crystal  space group  method  remark  net moment [μB per atom]
Ca1 Mo1 O3  No. 62  r2SCAN+U  -  0.0
Ag2 Br4 Mg1  No. 121  r2SCAN+rVV10  -  0.0
iron(II) pyrophosphate  No. 14  r2SCAN+U  -  0.0
MgB2O4  C2/c  hybrid DFT (HSE06)  -  0.0
Cu1 Pd5 Se8  No. 12  DFT (r2SCAN)  -  0.0
Cl1 K3 Te1  No. 62  r2SCAN+rVV10  -  0.0
CsBC2F8  P21/m  DFT (r2SCAN)  -  0.0
H2 In1 La1 Pt1  No. 194  DFT (r2SCAN)  -  0.0
Ca1 Ga2 Pd1  No. 63  r2SCAN+rVV10  -  0.0
Cu1 Li2 Mg6  No. 164  DFT (r2SCAN)  -  0.0
Hg2 Sc7 Te2  No. 44  r2SCAN+rVV10  the magnetic order is undecided  0.2
In1 S3 Sc1  No. 156  optB86b-vdW  -  0.0
Ag8 Cd15 Ga8 Ge1 S32  No. 1  r2SCANh  -  0.0
Fe2 Ge3 Mn3  No. 193  DFT (r2SCAN)  -  1.8
Mg3 O4 Zn1  No. 221  hybrid DFT (HSE06)  -  0.0
As1 Cu3 S2 Se2  No. 5  hybrid DFT (HSE06)  -  0.0